Relaxed structures from a DFT study of Ge on In's site near the interface of amorphous HfO2 on amorphous In3GaZn2O8

They can include metastable forms and reference structures, such as a clean host or a free molecule. Learned potentials proposed many of the starting structures, and made any amorphous part.

A periodic cell (Ga20GeHf80In59O320Zn40, charge +1), relaxed in HSE06:
520
Lattice="11 11 0 -11 11 0 0 0 26.6804" pbc="T T T"
O -5.801 14.374 0.062
In 1.755 20.104 0.221
O 4.308 5.864 0.325
In 1.685 9.259 0.274
O 4.166 16.69 0.355
O -5.989 11.011 0.541
O 4.924 11.072 0.582
Ge -1.204 12.389 0.601
O -7.455 8.257 0.75
O 3.451 8.322 0.729
O -0.771 16.186 0.73
Ga 0.83 4.032 0.758
Ga 0.518 14.882 0.797
In -1.375 1.819 0.944
O 0.632 18.4 0.948
O -0.49 5.372 0.951
O 0.365 7.791 1.115
Zn -6.017 12.815 1.168
Zn 4.931 12.914 1.162
O -4.005 5.264 1.426
Zn -4.102 7.318 1.379
Zn 6.921 7.474 1.446
O 7.417 9.638 1.444
O -3.528 9.75 1.427
O 0.336 13.12 1.394
O -3.976 16.419 1.4
O -2.176 7.331 1.543
O -2.059 18.372 1.573
In -1.387 9.344 1.776
In -1.435 20.418 1.797
O 0.686 20.999 1.835
O 0.588 2.51 1.888
In -9.153 11.821 1.924
O 1.916 5.019 1.972
In -6.099 9.517 1.969
In 4.79 9.535 1.983
O 0.716 10.156 1.966
Zn -5.239 15.125 2.044
In 3.646 6.532 2.124
In 3.752 17.55 2.137
Zn 7.184 11.433 2.186
Zn -3.73 11.519 2.225
O -1.656 11.528 2.17
In 1.777 11.941 2.258
O 1.392 15.567 2.348
In -2.128 5.267 2.377
Ga 0.698 6.421 2.373
O -4.517 13.32 2.447
In -2.168 16.263 2.375
Ga 0.75 17.341 2.427
O 9.226 11.407 2.487
O -7.515 13.063 2.462
O 3.455 13.166 2.51
O 6.378 13.28 2.537
Zn 5.911 15.128 2.492
O -1.841 3.2 2.77
O -5.557 7.619 2.777
O 5.359 7.648 2.762
O -7.921 10.315 2.936
O 3.093 10.399 3.038
O -1.705 14.335 2.998
Zn 3.036 3.779 3.274
O 4.614 5 3.347
O 2.082 7.302 3.254
O 2.146 18.202 3.267
O -5.224 10.733 3.513
O 5.789 10.715 3.517
Zn 3.009 14.772 3.5
O 4.539 16.027 3.457
O -0.561 6.064 3.654
In 1.51 9.172 3.728
O -0.53 17.025 3.684
In 1.519 20.131 3.701
O -0.834 9.221 3.875
Zn -6.843 11.776 3.865
Zn 4.262 11.844 3.865
Zn -3.26 13.577 3.919
O -0.739 20.086 3.893
In 0.008 3.271 3.989
Zn 7.748 13.405 3.972
In 0.01 14.762 4.138
O -3.151 5.633 4.24
O 0.702 12.513 4.161
O 0.663 1.212 4.282
O -3.099 16.681 4.293
In -0.989 11.3 4.398
In 9.921 11.091 4.549
In 5.766 6.539 4.628
O 1.837 3.953 4.749
In -5.21 6.599 4.713
In -1.784 7.454 4.683
In -1.816 18.428 4.707
O -2.941 11.729 4.8
O -3.737 8.124 4.896
O 7.231 8.124 4.851
O 7.999 11.673 4.961
O 1.902 14.9 5.07
In -4.341 9.994 5.278
In 6.59 9.953 5.327
O -7.539 12.318 5.514
O 3.494 12.389 5.489
O -1.188 3.664 5.617
O 3.826 6.88 5.646
O -9.168 9.217 5.736
O 1.816 9.175 5.741
O -3.893 14.129 5.691
O 7.066 14.094 5.687
O 3.858 17.934 5.698
Ga -2.902 4.648 5.841
O -1.16 14.857 5.797
Ga -2.915 15.711 5.926
In 2.593 5.239 6.205
In 1.548 12.45 6.199
O -6.243 9.74 6.295
O 4.683 9.739 6.293
In -9.475 12.111 6.254
O -4.687 5.5 6.378
O -0.247 11.198 6.415
In 2.658 16.335 6.386
O -4.707 16.522 6.364
O -1.114 7.999 6.547
Ga 3.349 8.435 6.511
Ga -7.622 8.504 6.539
O 10.658 11.008 6.537
O -1.131 18.934 6.58
Zn 0.292 9.284 6.925
Ga -6.729 11.424 6.925
Ga 4.209 11.426 6.911
In -3.33 12.462 6.891
Zn -5.488 14.601 6.884
Zn 5.523 14.596 6.931
In 7.608 12.422 6.969
Zn 0.322 20.145 7
O -3.513 10.411 7.144
O 7.403 10.36 7.209
O -2.153 5.34 7.402
O -5.401 12.584 7.372
O 5.546 12.571 7.407
O 3.821 4.243 7.487
O 1.022 5.513 7.47
O 3.867 15.271 7.599
O -2.277 16.359 7.575
O 1.022 16.614 7.552
In -0.422 3.975 7.65
In -0.423 15.075 7.769
O 0.847 2.244 7.908
Ga -1.839 7.071 7.919
O -8.266 11.268 7.895
O 2.684 11.371 7.889
O 0.863 13.363 7.957
Ga -1.881 18.096 7.995
O -1.922 2.306 8.063
O -1.914 13.326 8.072
Zn -4.619 6.063 8.191
Zn -4.603 17.046 8.193
O 2.857 8.118 8.26
O 2.858 19.127 8.266
In -0.638 11.644 8.531
In 10.307 11.571 8.572
O -3.454 7.582 8.711
O 7.503 7.599 8.771
O 0.476 9.81 8.818
O -4.677 15.07 8.82
O 6.364 15.087 8.833
O 0.486 20.758 8.876
Zn 1.478 6.742 8.955
In -3.938 9.704 9.048
In 7.013 9.694 9.11
Zn 1.483 17.776 9.06
O -0.585 7.032 9.269
O -0.613 18.043 9.332
Zn 5.42 12.318 9.422
Zn -5.553 12.362 9.398
Zn -8.877 12.948 9.359
Zn 2.163 12.955 9.367
In 4.294 4.474 9.536
In -8.37 9.803 9.53
In 2.62 9.819 9.494
O -5.955 10.42 9.531
O 4.971 10.394 9.583
In 4.354 15.475 9.64
In -2.958 3.348 9.746
O 9.042 10.041 9.739
O -1.942 10.062 9.702
O 7.292 12.217 9.713
O -3.696 12.252 9.732
O -0.962 4.241 9.772
O -5.703 6.431 9.848
O 5.27 6.411 9.836
In -2.983 14.358 9.758
O -0.969 15.253 9.836
O -7.016 13.459 9.875
O 4.011 13.462 9.923
O 2.651 5.669 10.237
Ga -0.492 8.824 10.228
O 2.685 16.679 10.287
Ga -0.504 19.815 10.283
O -0.574 1.201 10.518
O -0.552 12.218 10.505
O 1.32 8.07 10.673
O -8.687 11.46 10.733
O 2.327 11.457 10.737
O 1.324 19.047 10.735
Ga -1.194 5.914 10.76
Ga -1.219 16.922 10.819
In -3.969 7.083 10.981
In 6.993 7.071 11.001
In 3.776 7.195 11.107
O -4.334 9.099 11.129
O 1.648 2.971 11.173
O -2.981 5.283 11.161
In -7.195 7.201 11.156
O 6.621 9.091 11.166
In -2.446 11.578 11.236
O 1.665 13.978 11.207
O -3.005 16.277 11.177
O -1.827 7.677 11.308
In 8.529 11.58 11.255
O -1.86 18.676 11.361
O -7.4 9.173 11.507
Ga -5.812 10.155 11.499
In -0.388 3.035 11.577
O 3.548 9.146 11.569
Ga 5.135 10.133 11.556
In -0.378 14.034 11.599
O -2.488 2.708 11.754
Zn 0.768 11.389 11.836
O -2.473 13.706 11.769
Zn -10.237 11.386 11.852
In -7.437 12.924 11.916
In 3.567 12.925 11.943
O 4.039 4.07 12.099
In 2.031 4.791 12.094
O -0.195 9.699 12.069
O 4.068 15.088 12.106
In 2.043 15.797 12.129
O -0.201 20.692 12.102
O -0.127 5.233 12.151
O -5.574 11.893 12.213
O 5.423 11.883 12.234
O -0.12 16.248 12.187
O 5.395 6.76 12.547
O -5.571 6.763 12.553
In 1.335 8.336 12.758
In 1.306 19.317 12.808
Zn -2.952 4.223 12.89
Zn -2.963 15.205 12.904
O -2.924 10.709 13.016
O 8.065 10.71 13.033
In -1.863 8.803 13.074
In -1.886 19.808 13.112
O -0.18 1.521 13.152
O 2.583 6.596 13.16
O -0.161 12.512 13.155
O 2.615 17.612 13.184
Ga 4.969 5.101 13.263
Ga 4.998 16.111 13.28
O -8.389 12.008 13.551
O 2.624 12.01 13.572
O -5.789 9.869 13.669
O 5.203 9.861 13.689
O -0.289 7.497 13.84
O -4.619 15.094 13.794
O 6.401 15.09 13.803
O 1.229 3.935 13.938
O -0.31 18.494 13.882
Zn 5.861 8.049 13.99
Zn -5.111 8.072 13.98
O 1.237 14.939 13.964
O -3.253 7.758 14.098
O 7.722 7.758 14.122
Hf -4.63 11.421 14.2
Hf 6.363 11.415 14.218
Zn -7.619 10.377 14.326
Zn 3.372 10.369 14.342
O -1.803 4.606 14.405
Hf -0.025 5.588 14.357
O -1.813 15.601 14.418
Hf -0.035 16.579 14.383
O 2.231 8.773 14.647
Hf 1.19 2.04 14.674
O -8.765 8.775 14.665
Zn -1.205 11.728 14.693
Zn 9.787 11.741 14.699
Hf 1.194 13.031 14.689
O 4.314 5.305 14.999
O 4.326 16.302 15.01
O -5.792 12.923 15.087
O 5.209 12.923 15.104
Hf 3.125 7.002 15.337
Hf 3.143 17.998 15.348
O -10.507 10.958 15.391
O 0.501 10.959 15.402
O -2.918 11.446 15.385
O 8.08 11.442 15.397
Zn -2.71 6.719 15.566
Zn -2.717 17.715 15.578
O -0.559 2.447 15.656
O -6.101 7.982 15.666
O 4.885 7.978 15.685
O -0.558 13.444 15.653
O 1.483 5.906 15.811
Hf -5.187 14.899 15.765
Hf 5.826 14.888 15.774
O 1.486 16.927 15.825
O -0.989 5.954 16.245
O -5.125 10.771 16.189
O 5.873 10.772 16.204
O -8.54 13.373 16.226
O 2.469 13.372 16.238
O -7.874 10.719 16.289
O 3.127 10.712 16.305
O -0.997 16.949 16.261
Hf -1.746 3.874 16.423
O -4.036 5.439 16.385
O -3.524 13.803 16.379
O 7.488 13.801 16.389
Hf -1.753 14.857 16.429
O -4.055 16.448 16.386
Hf -9.626 9.745 16.666
Hf 1.376 9.737 16.683
Hf -6.652 12.215 16.84
Hf 4.343 12.212 16.857
O -3.363 7.928 17.066
O 7.634 7.936 17.075
Hf -5.187 8.933 17.2
Hf 5.808 8.936 17.211
O 2.471 7.823 17.251
Hf -3.222 11.912 17.308
Hf 7.782 11.91 17.321
O -6.339 14.383 17.337
O 2.503 18.83 17.282
O -0.204 8.288 17.382
O 4.673 14.39 17.352
O -0.2 19.291 17.383
O 0.135 4.107 17.593
Hf 0.651 6.415 17.631
O 0.139 15.109 17.594
Hf 0.642 17.419 17.643
O -1.537 10.682 17.671
O 9.471 10.682 17.67
Hf 2.011 3.306 17.905
Hf 2.012 14.31 17.914
O -2.363 4.651 18.215
O -1.752 13.078 18.227
O -2.369 15.651 18.208
O -1.758 2.069 18.258
Hf -1.959 8.803 18.334
O -5.063 12.266 18.328
O 5.939 12.271 18.34
Hf -3.921 17.015 18.349
Hf -1.961 19.808 18.343
Hf -3.919 6.014 18.351
O -5.693 7.382 18.424
O 5.312 7.393 18.449
O -6.506 9.885 18.533
O 4.501 9.892 18.546
O -3.783 10.017 18.521
O 7.222 10.027 18.539
O -9.709 10.669 18.476
O 1.284 10.67 18.491
O 2.185 5.171 18.706
O -7.639 12.886 18.683
O 3.359 12.891 18.695
O 2.182 16.175 18.716
O 0.893 2.13 19.128
O 0.895 13.136 19.134
Hf -0.515 0.56 19.23
Hf -0.52 11.563 19.231
O -5.035 15.807 19.322
Hf -0.949 3.666 19.426
Hf -7.393 8.135 19.365
Hf 3.646 8.146 19.425
Hf -5.768 13.994 19.445
Hf -0.953 14.669 19.421
O 5.986 15.806 19.353
O -0.306 5.87 19.503
O -2.646 7.179 19.498
Hf 5.234 13.996 19.452
O -0.313 16.869 19.502
O -2.646 18.183 19.494
O 1.495 18.714 19.747
O 1.524 7.716 19.751
O -0.981 9.479 19.989
Hf -5.11 10.689 20.023
Hf 5.89 10.714 20.042
O -0.988 20.489 20.007
Hf -8.497 11.665 20.085
Hf 2.478 11.694 20.113
O -4.173 13.449 20.495
O 6.803 13.416 20.534
Hf 1.538 5.764 20.625
Hf 1.524 16.773 20.627
O -1.167 1.931 20.715
O -2.294 4.477 20.728
O 3.63 6.544 20.675
O -8.274 9.701 20.737
O -6.485 12.02 20.736
O -1.179 12.942 20.686
O -2.3 15.499 20.702
O 3.62 17.568 20.657
O 2.707 9.726 20.759
O 4.491 12.033 20.753
O -5.912 9.02 20.918
O 5.056 9.044 20.933
O 0.49 3.98 21.029
O -10.352 11.181 21.001
O 0.617 11.184 21.022
Hf -1.693 6.315 21.128
O 0.455 14.993 21.055
Hf -1.692 17.329 21.121
Hf 0.713 9.059 21.159
O -6.695 14.67 21.176
O 4.276 14.68 21.155
Hf 0.714 20.073 21.186
O -3.674 10.635 21.374
O 7.31 10.637 21.405
O -8.685 12.904 21.731
O 2.266 12.928 21.757
O 0.117 6.949 21.876
O 0.107 17.978 21.879
Hf -3.511 14.493 21.974
Hf 7.484 14.464 22.008
Hf 0.333 2.139 22.069
O -2.979 7.553 22.096
Hf 0.272 13.159 22.106
O -2.945 18.596 22.088
Hf 4.376 16.485 22.219
Hf 4.375 5.47 22.257
O -4.611 5.165 22.428
O -4.605 16.2 22.377
O 2.254 5.577 22.533
O 2.25 16.619 22.524
Hf -7.084 9.109 22.588
Hf 3.879 9.163 22.619
Hf -2.83 9.47 22.626
Hf 8.23 9.51 22.648
O -0.808 9.325 22.745
Hf -6.836 13.12 22.668
Hf 4.121 13.17 22.669
O 1.947 8.544 22.825
O 1.971 19.549 22.815
O -0.758 20.402 22.801
O -2.162 16.322 23.046
O -2.154 5.314 23.067
O -6.75 10.993 23.149
O 4.131 11.083 23.164
O -4.781 13.293 23.213
O -2.049 13.573 23.202
O -2.136 2.584 23.302
O -6.211 7.331 23.278
O 4.776 7.383 23.265
O 6.169 13.339 23.282
O 4.017 15.063 23.649
O 0.619 0.66 23.725
O -6.924 15.006 23.685
O 0.399 3.22 23.819
Hf -3.748 6.532 23.805
Hf 1.346 6.82 23.804
O 0.559 11.636 23.774
Hf -3.756 17.575 23.761
Hf 1.328 17.854 23.793
O 0.427 14.223 23.863
O -3.773 8.609 24.24
O 7.288 8.632 24.237
O -2.381 10.828 24.22
O 8.615 10.879 24.272
Hf -1.307 15.193 24.524
Hf -1.318 4.188 24.563
Hf -0.479 10.104 24.592
Hf -3.406 12.681 24.582
O -7.77 12.779 24.595
Hf 7.516 12.67 24.677
O 3.182 12.922 24.653
Hf -0.468 21.239 24.692
O 3.75 9.221 24.841
O -0.053 5.855 24.904
O -7.244 9.152 24.866
O -0.099 16.889 24.851
O 5.725 5.822 24.988
O 2.82 6.284 25.026
O -4.822 11.237 25.033
O 6.124 11.162 24.983
O 2.792 17.283 25.024
O -5.231 5.811 25.074
O 0.592 8.426 25.227
O 0.594 19.486 25.219
Hf 1.169 1.897 25.254
Hf -6.873 11.073 25.282
Hf 4.097 11.14 25.293
Hf 1.15 12.806 25.33
O -3.128 14.558 25.263
O -2.613 17.251 25.443
O -3.004 3.467 25.509
O -2.56 6.191 25.457
Hf 3.849 4.391 25.643
Hf -6.524 7.333 25.596
Hf 4.481 7.427 25.586
Hf 3.656 15.265 25.601
Hf -3.685 9.821 26.025
Hf 7.329 9.849 26.03
O -1.718 9.059 26.146
O -0.727 13.784 26.077
O -0.161 0.583 26.191
O -0.419 3.127 26.213
O -0.213 11.315 26.232
O -1.666 20.119 26.221
O 2.157 3.517 26.256
Zn -4.35 4.573 26.326
Hf -0.964 7.057 26.342
O 1.904 14.576 26.295
Zn -4.127 15.834 26.26
O 2.296 11.235 26.384
O 5.126 14.191 26.438
Hf -0.971 18.059 26.35
O 6.051 8.311 26.525
O -8.636 11.203 26.506
O -4.943 8.284 26.566
O -2.837 12.039 26.575
O 7.932 11.936 26.662
